Within HSE06, Fe_{Si} (site 2 of 3) in HP2-silicon(IV) sulfide (1 in 12) (remark: doubtful: the run may have ended in a false, metastable or unconverged electronic or spin state) is found to have a calculated largest eigenvalue gap in the neighborhood of the Fermi level of 1.216 eV, a calculated energy gap between occupied and unoccupied states of 1.216 eV, a net magnetic moment of the simulation cell (spin only) of 2 μ_B and a largest on-site spin moment of 2.231 μ_B.
RbScTe2 (R3m) was studied in vdW-DF3-opt2, where its calculated largest eigenvalue gap in the neighborhood of the Fermi level equals 0.879 eV and its calculated energy gap between occupied and unoccupied states equals 0.879 eV.
Within HISS, cubic Be3Se4Zn (P-43m) is found to have a calculated largest eigenvalue gap in the neighborhood of the Fermi level of 3.907 eV and a calculated energy gap between occupied and unoccupied states of 3.907 eV.
As substituting for Se (site 4 of 6) in Cu3GaAl2Se6 (C2) (1 in 12) was studied in LDA, where its calculated largest eigenvalue gap in the neighborhood of the Fermi level equals 0.715 eV and its calculated energy gap between occupied and unoccupied states equals 0.000 eV.
triclinic Cd3HgS5Zn (P1) was studied in HSE06, where its calculated largest eigenvalue gap in the neighborhood of the Fermi level equals 1.792 eV and its calculated energy gap between occupied and unoccupied states equals 1.792 eV.
monoclinic Ag2Al2S3Se (C2) was studied in HSE06, where its calculated largest eigenvalue gap in the neighborhood of the Fermi level equals 2.944 eV and its calculated energy gap between occupied and unoccupied states equals 2.944 eV.
Within HSE06, Sb_{P} in orthorhombic Ga3NP2 (Imm2) (1 in 10) is found to have a calculated largest eigenvalue gap in the neighborhood of the Fermi level of 0.819 eV and a calculated energy gap between occupied and unoccupied states of 0.819 eV.
triclinic AlGa2PSb2 (P1) was studied in M06-SX, where its calculated largest eigenvalue gap in the neighborhood of the Fermi level equals 0.968 eV and its calculated energy gap between occupied and unoccupied states equals 0.968 eV.